According to DFT (PBE), Li4MnCo3O8 (R-3m, no. 166) has a maximum local spin moment of 2.227 μB. According to DFT (PBE), YScNb2O8 (P1, no. 1) (uniaxial strain ε = -0.5% along [010]) has a volume of 11.7 Å³ per atom. At the PET-OMat-S (machine-learned potential) level, SrCaCr2O5 (Pmmm, no. 47) (remark: not the ground state) shows a lowest optical phonon frequency at Γ (imaginary shown as negative) of -121.5 cm-1. According to GFN1-xTB (tight binding), ordered Ge0.2Si0.8 (R3m, no. 160) (remark: without LO-TO splitting) has a highest phonon wavenumber at q = 0 (without LO–TO splitting) of 444 cm-1. According to MACE-MPA-0 (machine-learned potential), Ba2PNbO6 (P4/mmm, no. 123) (remark: doubtful: it relaxed to a cell whose proportions differ from the given one's by over 8%) has a lowest optical phonon frequency at Γ (imaginary shown as negative) of -704.7 cm-1. At the DFT (PBEsol) level, LiScS2 (R-3m, no. 166) (biaxial ε∥ = -1%, (0001) plane) (remark: without LO-TO splitting) shows a highest phonon wavenumber at q = 0 (without LO–TO splitting) of 372 cm-1. According to DFT (PBEsol), CO2 (C2) has a mean C-site bond distance (CN = 4) of 1.394 Å. At the WC level, Ag2TaSbO6 (R-3, no. 148) shows a calculated band-gap energy of 1.49 eV.